DFT results

Formula & Method & Remark & BDE_298 [kJ mol⁻¹] & ΔS$_{rxn}$ at 298 K and 1 bar [J/(mol K)] \\
\hline
the gas-phase reaction GaBr3(OMe2) → GaBr3 + Me2O & PBE0-D3(BJ) & this method missed its lab check & 87.2 & 153 \\